DFT results

Q: What does r2SCAN meta-GGA give for Ca2Zr7O16 [R-3, no. 148] (at T = 600 K)?
A: The a-axis lattice thermal conductivity is 2.8 W m-1 K-1, the κL along b is 2.8 W m-1 K-1 and the c-axis phonon thermal conductivity kph is 2.7 W m-1 K-1.

Q: What does r2SCAN meta-GGA give for CuUO4 [P21/c, no. 14] (remark: without LO-TO splitting)?
A: The maximum zone-center phonon frequency (no LO-TO splitting) is 744 cm-1.